Simulation summary

When K2ZnSb4 (space group I-42d) is calculated with r2SCAN+rVV10, the magnetic moment per atom is 0.0 Bohr magnetons per atom.
We ran r²SCAN on Ni2BeGe2 (space group P-3m1) and found that its magnetic moment per atom is 0.0 Bohr magnetons per atom.
We ran r²SCAN on Li2Ca(SO4)2 (space group #15) and found that its magnetic moment per atom is 0.0 Bohr magnetons per atom.
When K2SrMgI4Br2 (space group #36) is calculated with r²SCAN, the magnetic moment per atom is 0.0 Bohr magnetons per atom.
When BaTa3Te3 (space group #176) is calculated with PBE, the magnetic moment per atom is 0.0 Bohr magnetons per atom.
We ran r²SCAN on wurtzite copper monochloride (space group #186) and found that its magnetic moment per atom is 0.0 Bohr magnetons per atom.
When Li6Al2Sn (space group #164) is calculated with r²SCAN, the magnetic moment per atom is 0.0 Bohr magnetons per atom.
When perovskite magnesium metagermanate (space group #62) is calculated with r²SCAN, the magnetic moment per atom is 0.0 Bohr magnetons per atom.
When (NH4)3Ga2(PO4)3 (space group #15) is calculated with r²SCAN, the magnetic moment per atom is 0.0 Bohr magnetons per atom.
We ran r2SCAN+rVV10 on Cs2NaAs7 (space group #1) and found that its magnetic moment per atom is 0.0 Bohr magnetons per atom.
We ran r²SCAN on SrGaSbO (space group #156) and found that its magnetic moment per atom is 0.0 Bohr magnetons per atom.
We ran r2SCAN+D4 on BNH2 (space group #156) and found that its magnetic moment per atom is 0.0 Bohr magnetons per atom.
When RbNaMg2F6 (space group #99) is calculated with r²SCAN, the magnetic moment per atom is 0.0 Bohr magnetons per atom.
When ErMgIn (space group #189) is calculated with r²SCAN (remark: 4f moments left out), the magnetic moment per atom is 0.0 Bohr magnetons per atom.
We ran r²SCAN on CsNa2TaO4 (space group #152) and found that its magnetic moment per atom is 0.0 Bohr magnetons per atom.
When KIrSeS (space group P3m1) is calculated with r²SCAN, the magnetic moment per atom is 0.0 Bohr magnetons per atom.
When titanium trihydride (space group #225) is calculated with r²SCAN, the magnetic moment per atom is 0.1 Bohr magnetons per atom.
When samarium orthovanadate (space group #230) is calculated with r²SCAN (remark: 4f moments left out), the magnetic moment per atom is 0.0 Bohr magnetons per atom.
We ran r2SCAN+D4 on YBi2O3Cl3 (space group P21/m) and found that its magnetic moment per atom is 0.0 Bohr magnetons per atom.
When NaSb(PO4)2 (space group C2/m) is calculated with r²SCAN, the magnetic moment per atom is 0.0 Bohr magnetons per atom.
We ran r²SCAN on Sr6GaGe (space group #174) and found that its magnetic moment per atom is 0.0 Bohr magnetons per atom.
When SnSbSF3 (space group #1) is calculated with r²SCAN, the magnetic moment per atom is 0.0 Bohr magnetons per atom.
We ran r²SCAN on TaNb2GaB4 (space group #187) and found that its magnetic moment per atom is 0.0 Bohr magnetons per atom.
When TlIn3I2Br2 (space group #11) is calculated with r2SCAN+rVV10, the magnetic moment per atom is 0.0 Bohr magnetons per atom.
We ran r²SCAN on Pb(HCO2)(OH) (space group #2) and found that its magnetic moment per atom is 0.0 Bohr magnetons per atom.
We ran r²SCAN on Li5MgSiP (space group P-6m2) and found that its magnetic moment per atom is 0.0 Bohr magnetons per atom.
We ran r²SCAN on LaTcGeSi (space group #63) (remark: the magnetic order is undecided) and found that its magnetic moment per atom is 0.0 Bohr magnetons per atom.
We ran r2SCAN+rVV10 on Pd2Hg (space group I41/amd) and found that its magnetic moment per atom is 0.0 Bohr magnetons per atom.
We ran r2SCAN+rVV10 on potassium tetrathiophosphate (space group #62) and found that its magnetic moment per atom is 0.0 Bohr magnetons per atom.
When BaCdTi2O6 (space group #146) is calculated with r2SCANh, the magnetic moment per atom is 0.0 Bohr magnetons per atom.
When KZn4P3 (space group #166) is calculated with r2SCAN+rVV10, the magnetic moment per atom is 0.0 Bohr magnetons per atom.
We ran r²SCAN on LiIn2SbO6 (space group R3) and found that its magnetic moment per atom is 0.0 Bohr magnetons per atom.